{"compound": "Si(111) with a full layer of Cl, one on each top Si atom", "system": "etch step (*Si)SiCl3 + *Si-Cl → *Si-*Si + SiCl4(g), where the two that stay were already bonded before the step (SiCl4 leaving, with a neighbour's Cl; once the site has reacted with 2 HCl), 1.15 nm² supercell", "method": "r2SCAN+rVV10", "remark": "this method missed its lab check on barriers; includes the strain of a crowded layer", "ΔE‡ [eV]": 0.43, "reverse reaction barrier with the products still adsorbed [eV]": 0.97}
{"compound": "amorphous SiO2 substrate (OH density 4.1/nm²) after the tetrakis(dimethylamino)molybdenum precursor chemisorbs on O-H* and loses one ligand as dimethylamine to leave O-Mo(NMe2)3*", "system": "reaction Mo(NMe2)3* + H2 → MoH(NMe2)2* + HNMe2, surface cell area 1.45 nm²", "method": "ωB97M-V//r2SCAN+rVV10", "remark": "not checked against measurements; a structure isn't fully relaxed; one patch of a glass that a learned potential made; the adsorbed molecule has a nearly broken bond; the slab has a lower form", "activation energy Ea referenced to the adsorbed state [eV]": 0.79}